Simulation summary

We ran SevenNet-l3i5 (machine-learned potential) on Ca5Mg in P4/mmm (remark: doubtful: it relaxed to a cell whose proportions differ from the given one's by over 8%) and found that its elastic tensor component C44 is 11.45 GPa, its isotropic Poisson ratio (VRH) is 0.317, its speed of sound (longitudinal, polycrystalline) is 4.165 km/s, its polycrystalline transverse sound velocity is 2.157 km/s and its Debye characteristic temperature from elastic data is 212.5 K.
When MnPt8 in I4/mmm is calculated with PET-OMat-S (machine-learned potential), the elastic tensor component C44 is 86.71 GPa, the isotropic Poisson ratio (VRH) is 0.363, the speed of sound (longitudinal, polycrystalline) is 3.883 km/s, the polycrystalline transverse sound velocity is 1.801 km/s and the Debye characteristic temperature from elastic data is 242.9 K.
We ran PET-OMat-S (machine-learned potential) on Co4Pt2Cu in R-3m and found that its elastic tensor component C44 is 77.06 GPa, its isotropic Poisson ratio (VRH) is 0.294, its speed of sound (longitudinal, polycrystalline) is 4.977 km/s, its polycrystalline transverse sound velocity is 2.689 km/s and its Debye characteristic temperature from elastic data is 382.9 K.
When NaAlI4 in I-4 is calculated with PET-OMAD-S (machine-learned potential) (remark: doubtful: it relaxed to a cell whose proportions differ from the given one's by over 8%), the elastic tensor component C44 is 5.58 GPa, the isotropic Poisson ratio (VRH) is 0.149, the speed of sound (longitudinal, polycrystalline) is 1.596 km/s, the polycrystalline transverse sound velocity is 1.025 km/s and the Debye characteristic temperature from elastic data is 94.03 K.
We ran SevenNet-0 (machine-learned potential) on Sc3S2 in R-3c and found that its elastic tensor component C44 is 28.45 GPa, its isotropic Poisson ratio (VRH) is 0.374, its speed of sound (longitudinal, polycrystalline) is 5.717 km/s, its polycrystalline transverse sound velocity is 2.564 km/s and its Debye characteristic temperature from elastic data is 315.8 K.
We ran SevenNet-0 (machine-learned potential) on Rb2AsOF5 in I4mm and found that its elastic tensor component C44 is 7.56 GPa, its isotropic Poisson ratio (VRH) is 0.291, its speed of sound (longitudinal, polycrystalline) is 2.650 km/s, its polycrystalline transverse sound velocity is 1.438 km/s and its Debye characteristic temperature from elastic data is 180.2 K.
We ran PET-OMAD-S (machine-learned potential) on MgLaPd4In2 in R-3m and found that its elastic tensor component C44 is 22.26 GPa, its isotropic Poisson ratio (VRH) is 0.386, its speed of sound (longitudinal, polycrystalline) is 3.713 km/s, its polycrystalline transverse sound velocity is 1.603 km/s and its Debye characteristic temperature from elastic data is 201.8 K.
We ran MACE-MPA-0 (machine-learned potential) on LaCoGe2Si in Fmm2 and found that its elastic tensor component C44 is 61.46 GPa, its isotropic Poisson ratio (VRH) is 0.281, its speed of sound (longitudinal, polycrystalline) is 5.188 km/s, its polycrystalline transverse sound velocity is 2.864 km/s and its Debye characteristic temperature from elastic data is 361.4 K.
We ran PET-OMat-S (machine-learned potential) on MgCdZn2Te4 in R3m and found that its elastic tensor component C44 is 13.58 GPa, its isotropic Poisson ratio (VRH) is 0.316, its speed of sound (longitudinal, polycrystalline) is 3.405 km/s, its polycrystalline transverse sound velocity is 1.766 km/s and its Debye characteristic temperature from elastic data is 184.5 K.
When VMn2As in Fm-3m is calculated with PBEsol, the elastic tensor component C44 is 96.51 GPa, the isotropic Poisson ratio (VRH) is 0.323, the speed of sound (longitudinal, polycrystalline) is 6.834 km/s, the polycrystalline transverse sound velocity is 3.491 km/s and the Debye characteristic temperature from elastic data is 518.9 K.
We ran PET-OMat-S (machine-learned potential) on PtCo8 in I4/mmm and found that its elastic tensor component C44 is 134.4 GPa, its Γ-point frequency of the computational cell's topmost phonon branch is 264.6 cm-1, its isotropic Poisson ratio (VRH) is 0.268, its speed of sound (longitudinal, polycrystalline) is 5.231 km/s, its polycrystalline transverse sound velocity is 2.947 km/s and its Debye characteristic temperature from elastic data is 432.9 K.
When Sn2GeSi in P-3m1 is calculated with MACE-MPA-0 (machine-learned potential), the elastic tensor component C44 is 22.70 GPa, the isotropic Poisson ratio (VRH) is 0.326, the empirically estimated Vickers hardness is 2.985 GPa, the speed of sound (longitudinal, polycrystalline) is 3.930 km/s, the polycrystalline transverse sound velocity is 1.999 km/s and the Debye characteristic temperature from elastic data is 218.7 K.